First-principles data

Task: estimate the r²SCAN result for Ni$_{2}$NpGe$_{2}$ in No. 139 (remark: not the ground state; doubtful: it includes the strain energy of another functional's geometry).
Answer: formation energy -0.55 eV/atom

Task: estimate the SCAN result for B$_{5}$SbAs$_{4}$ in No. 160.
Answer: theoretical band gap 0.81 eV

Q: What does r²SCAN+D3(BJ) give for As$_{8}$S$_{9}$ in No. 166?
A: The theoretical smallest direct gap is 0.250 eV.

Task: estimate the r²SCAN result for GaLuO$_{3}$ in No. 12.
Answer: electron effective mass 0.35 m_e

Q: What does r²SCAN+SOC give for Ni9AuSn2 in P4/mmm?
A: The density of states within about 0.4 eV of the Fermi level is 0.936 states/eV per atom, the largest spin moment on one atom is 0.637 μB and the largest orbital moment on one atom, in size is 0.036 μB.

Q: What does GGA-PBEsol give for ordered Ga$_{0.25}$Al$_{0.75}$N in No. 215?
A: The lowest optical phonon at the zone centre (negative if imaginary) is 242.8 cm⁻¹, the mean electronic relative permittivity is 4.904, the long-wavelength refractive index (mean over directions) is 2.215 and the birefringence (extraordinary less ordinary index) is 0.000.

Q: What does optB88-vdW give for B$_{6}$Sb in No. 166?
A: The formation energy is 0.04 eV/atom.

Task: estimate the r²SCAN result for Ni3Co4Ga in P4/mmm (remark: doubtful: it includes the strain energy of another functional's geometry).
Answer: formation energy -0.06 eV/atom

Task: estimate the HSE06+D3(BJ) result for IrSnS4 in P2/m.
Answer: formation energy -0.57 eV/atom

Q: What does r²SCAN give for LiSeAsS in No. 8 (+0.5% biaxial strain parallel to (100))?
A: The volume is 20.8 Å³/atom.

Q: What does BEEF-vdW give for WTa$_{4}$Se$_{10}$ in No. 160?
A: The density of states within about 0.4 eV of the Fermi level is 0.540 states/eV per atom.

Q: What does r²SCAN give for AuLiKAs in No. 160?
A: The volume is 25.1 Å³/atom.